Q: What does r2SCAN give for the (001) surface of Mn3Si (trimanganese silicide) (Pmmn) (top layer Mn, then Si)?
A: The outward relaxation of surface Mn atoms relative to the slab center is 0.02 Å.